formula & case & method & remark & result \\
\hline
In-Zn-O in the amorphous phase (In:Zn at. ratio 1:3) & O atom (bonded to 1 In and 3 Zn; 3.30 Å from the defect) at interstitial H (charge -1; as a hydroxyl; nearest metals Zn at 2.4 Å, Zn at 2.4 Å, In at 2.5 Å, In at 2.6 Å and Zn at 3.4 Å) & LAK on r2SCAN geometries & such values missed their lab check; a learned potential made the glass; it may ionize in a larger cell; metals trap two of the electrons, and in HSE06 such forms are almost never as stable as charge +1; the sign means little, as η is near 1 & C_Q (e²qQ/h) of ¹⁷O 1.50 MHz \\
a-TiO$_2$ (4.1 OH/nm²) & full inhibitor layer of butanethiol (bound by BuSH + OH* → C4H9S* + H2O), inhibitor coverage 2.7 nm⁻² (molecules), 1.46 nm² cell & optB88-vdW//r2SCAN+rVV10 & r2SCAN+rVV10 missed its lab check on layers' densities and losses; one patch of a glass that a learned potential made; the full layer is unfavourable at 200 °C and 100 Pa & average ΔE of reaction per molecule -0.11 eV; adsorption reaction energy of the weakest-bound molecule in the layer (negative = exothermic) 0.03 eV \\
amorphous In-Ga-Zn-O (In:Ga:Zn = 1:1:4) & Zn atom (bonded to 4 O; 3.87 Å from the defect) at an O vacancy (charge +2; the missing O was bonded to 1 In, 1 Ga and 2 Zn; nearest metals Ga at 2.0 Å, Zn at 2.1 Å, Zn at 2.6 Å, In at 2.7 Å and Zn at 3.2 Å) & HSE06 on r2SCAN geometries & such values missed their lab check; a learned potential made the glass; includes a lasting rearrangement of the glass & C_Q (e²qQ/h) of ⁶⁷Zn -16.1 MHz \\
the reaction CH2NH* → CH2* + NH* on Sc/Si-terminated ScSi(010) (axes c < a < b) & - & harmonic transition-state theory on rev-vdW-DF2 & this method missed its lab check on barriers; the program warned about an electronic state & log10(k$_1$/s⁻¹), forward step, T = 200 °C -1.7; log10(k$_1$/s⁻¹), forward step, T = 300 °C 0.9; log10(k$_1$/s⁻¹), forward step, T = 400 °C 2.7; log10 of the reverse rate constant in s⁻¹ at 300 °C, per site at unit coverages 0.5; log10 of the reaction probability per gas-surface collision at 300 °C -0.7 \\
2-butyne adsorbed on hydroxylated α-Al2O3(0001), with 15.3 bridging OH per nm² & coverage 0.73 × 10¹⁴ cm⁻², molecular state & RPBE-D3//r2SCAN+rVV10 & not checked against measurements & ΔE$_{ads}$ (negative means binding) -0.59 eV \\
H$_2$PO$_4$⁻-assisted hydrolysis of the Si–O bond in SiF$_3$-OSiH$_3$ (SiO$_2$ cluster model) in aqueous solution & plus 3 explicit H2O, etchant conc. 1 M, proceeding associatively & ωB97M-V/C-PCM//B3LYP-D4 & this method missed its lab check & Gibbs free energy of association of the separated reactants into the reactant complex at 25 °C 24.8 kJ/mol; activation free energy from the separated reactants to the first transition state (Si–O bond formation) at 25 °C 34.9 kJ/mol; Gibbs free energy of the first intermediate (adduct) relative to the separated reactants at 25 °C 5.5 kJ/mol; ΔG(IM2) relative to isolated reactants (adduct, T = 25 °C) -19.5 kJ/mol; Gibbs energy ΔG at 25 °C of the third intermediate (an adduct) referenced to infinitely separated reactants 11.8 kJ/mol; ΔG‡ of TS4 (Si–O bond scission) measured from the separated reactants at 25 °C 29.2 kJ/mol \\
heavily doped Si (Fd-3m) with In substituting for 1.56% of the host atoms (7.7×10²⁰ cm⁻³) & periodic charge-neutral doping, pristine r2SCAN lattice constants, SOC not included & LAK on r2SCAN geometries & not checked against measurements & E$_V$ − E$_F$ 0.219 eV; Fermi level position below the conduction band minimum 1.186 eV \\
amorphous InGaZnO4 with 6.9 OH per nm² & tetrakis(dimethylamido)hafnium adsorbed, 1.16 nm² cell, gas at 10 Pa & transition-state theory on r2SCAN+rVV10 & not checked against measurements; a lower, reacted state exists; one patch of a glass that a learned potential made; the slab has a lower form & log10 of the equilibrium fractional coverage by the intact molecule at 250 °C, ignoring reactions 0.0 \\
vacuum-separated Hf$_{0.5}$Zr$_{0.5}$O$_2$ (101) slab containing 2 cation planes and constructed from the tetragonal structure (space group P42/nmc) & 4 H$_2$O adsorbed on each side of the slab per 45 Å² cell, Hf and Zr on alternating planes, indexed to a 3.6 × 3.6 × 5.2 Å bulk cell & one-shot HSE06 on r2SCAN+rVV10 orbitals and geometries & not checked against measurements; sensitive to the arrangement of H; the k-mesh can miss a band edge & E$_{ea}$ relative to the bulk conduction-band edge (mean of both sides) 0.64 eV \\
Ga(OH)$_2$(H$_2$O)-OGa(OH)$_2$(H$_2$O) + HF$_2$⁻ + NH$_4$⁺ reaction (aqueous, Ga-O cleavage, Ga$_2$O$_3$ cluster model) & with 3 extra waters treated explicitly, 1 mol L⁻¹ preassembled etchant, metal first coordinates the incoming group & ωB97M-V/C-PCM//B3LYP-D4 & this method missed its lab check; the metal has fewer neighbors than in many solids, so may react far more easily than its film; the metal may hold too few waters; ωB97M-V's barriers on metals are below measured ones; forms with a further bridge, which can be much lower, were left out & Gibbs energy of activation at 25 °C taken as the largest increase from the reactants or any preceding minimum 28.1 kJ/mol; decadic logarithm of the Eyring–Polanyi rate per bond in s⁻¹ at 25 °C with the pre-formed etchant complex at 1 mol dm⁻³ 7.9 \\
Ga-doped wurtzite Al$_{0.67}$Sc$_{0.33}$N with Ga on 8.33% of cation sites & (0001) film biaxially strained by +1%, one Al$_{28}$Sc$_{16}$Ga$_4$N$_{48}$ SQS, P reversal in 48 f.u., lowest path found, path unconstrained & DFT-PBEsol & not checked against measurements & energy barrier to polarisation reversal, ΔE$_b$ 56.3 meV per formula unit \\
a parallel bilayer of PtSe2 on GaSe sliding from AbbA BcA to AbbA CaB stacking & sites lettered from the bottom, anions in capitals, strained to a common lattice & rev-vdW-DF2 & not checked against measurements; sensitive to the choice of valence shells & interlayer binding energy (in AbbA CaB stacking) 17.69 meV/Å²; sliding barrier (out of AbbA CaB stacking) 19.29 meV per unit cell; sliding barrier per area (out of AbbA CaB stacking) 1.586 meV/Å²; sliding barrier (out of AbbA BcA stacking) 18.04 meV per unit cell; peak interlayer shear stress (out of AbbA CaB stacking) 361 MPa \\
gas-phase dissociation Rh(Me-amd)(CO)2 → Rh(CO)2 + Me-amd & Me-amd: N,N'-dimethylacetamidinato & ωB97M-V//ωB97X-D3(BJ) & not checked against measurements & bond dissociation energy (BDE) at 0 K 3.79 eV \\
the Cu adatom on Al/Cu-terminated θ-CuAl2(101) & top atoms shifted to the lowest form found in the cut's own cell & r2SCAN + transition-state theory with r2SCAN vibrations & this method missed its lab check on pure metals' adatoms; its lowest form is Cu on Al's site plus Al adatom; a lower path may exist; this form of the face wouldn't be stable in equilibrium; the path runs obliquely to this direction & log10 of the defect diffusivity along [-1-11] in cm²/s at 300 °C -12.0; log10 of the surface diffusion coefficient for mass transport times layer thickness, δD_s in cm³/s, at 100 °C along [-1-11] for the stoichiometric crystal -28.7; log10 of the surface diffusion coefficient for mass transport times layer thickness, δD_s in cm³/s, at 300 °C along [-1-11] for the stoichiometric crystal -22.0; log10 of the surface diffusion coefficient for mass transport times layer thickness, δD_s in cm³/s, at 400 °C along [-1-11] for the stoichiometric crystal -20.2 \\
W in place of one Rh atom in the top plane of the Rh(111) surface & - & RPBE on rescaled rev-vdW-DF2 geometries & the same calculation in rev-vdW-DF2 missed its lab check on pure metals & E$_{sub}$ (W replacing Rh, solid W and Rh as references) -0.54 eV; energy of segregation from the corresponding site 4.3 Å deep to this site (negative if favorable) 0.53 eV \\
monoclinic HfO$_2$ & point defect Ni$_{\mathrm{i}}$, net charge +1, spin state S = 1/2, defect symmetry ~Ci & DD-PBE0 on HSE06 geometries & - & total hafnium spin population -0.02 electrons; total nickel spin population 0.89 electrons; total oxygen spin population 0.13 electrons \\
dissociative (e,2e) reaction of gas-phase AuCl$_2$ leading to neutral AuCl and the Cl⁺ ion & - & r2SCAN-D4//ωB97X-D3(BJ) & not checked against measurements & thermodynamic energy threshold E$_{thr}$ at 0 K 16.05 eV \\
gaseous ZrCl4(OMe2) & name: tetrachloro(dimethyl ether)zirconium & ωB97M-V//ωB97X-D3(BJ) & - & Zr 4d character of the excess-electron orbital in the relaxed anion 74 %; Cl 3p character of the excess-electron orbital in the relaxed anion 16 %; fraction of the relaxed anion's excess-electron orbital outside the occupied free-atom shells 10 %; √⟨r²⟩ of the excess-electron orbital at the anion's equilibrium structure 1.6 angstrom \\
iodine–tantalum neutral-atom pair in isolation & lowest electronic state identified & scalar-relativistic r2SCAN & - & E$_{HOMO}$ at R = 0.4 Å -5.23 eV; E$_{HOMO}$ at R = 0.45 Å -4.77 eV; E$_{HOMO}$ at R = 0.5 Å -5.44 eV; E$_{HOMO}$ at R = 0.6 Å -4.74 eV; E$_{HOMO}$ at R = 0.7 Å -4.36 eV; E$_{HOMO}$ at R = 0.8 Å -4.23 eV \\
amorphous Si$_3$N$_4$ with 4.3 NH$_2$ and 4.3 NH per 100 Å² of surface & reaction N-H* + PH2(tBu) → N-PH2* + isobutane (PH2(tBu) = (tert-butyl)phosphine), cell footprint 1.16 nm², gas pressure set to 10 Pa & transition-state theory on optB88-vdW//r2SCAN+rVV10 & r2SCAN+rVV10 missed its lab check on sticking probabilities; its edge-sharing tetrahedra may be unusually reactive; one patch of a glass that a learned potential made; the slab has a lower form; with estimated vibrations & log10 of the surface reaction rate constant relative to the adsorbed state, k in s⁻¹, T = 250 °C -14.3 \\
gas-phase dissociation Mo(CO)(CNMe) → Mo(CO) + CNMe & CNMe: methyl isocyanide & PBE0-D3(BJ)//ωB97X-D3(BJ) & not checked against measurements; a ground state's spin is unsure & bond dissociation energy (BDE) at 0 K 1.86 eV \\
F absorbed interstitially just beneath the NiSi(111) surface with Ni/Si termination & axes b < a < c, 1.3 F atoms/nm², most stable site up to 2.15 Å deep & rev-vdW-DF2 & a host atom moved far off its site; metastable, as a structure with a displaced host atom lies lower & vertical position of F above the clean surface's outermost atoms -1.73 angstrom; F–Si nearest-neighbour distance 1.84 angstrom; atoms-in-molecules (AIM) charge of fluorine -0.94 e \\
one In atom on free-standing pristine hexagonal bilayer SiO2 & where it lands, in a periodic sheet of 84 atoms & HSE06+rVV10 on r2SCAN+rVV10 geometries & - & energy of the highest occupied state referenced to the atom-side vacuum level -3.13 eV; E$_{LUMO}$ vs. vacuum level on the side with the atom -2.38 eV \\
Cl adsorbed on clean Si(100)-p(2×2) with tilted dimers, 6.8 atoms/nm² & A = 1.18 nm² per surface cell & HSE06//r2SCAN+rVV10 & r2SCAN+rVV10 missed its lab check on level shifts & E$_{vac}$(modified) − E$_{vac}$(unmodified), each relative to the potential deep in the slab 0.77 eV \\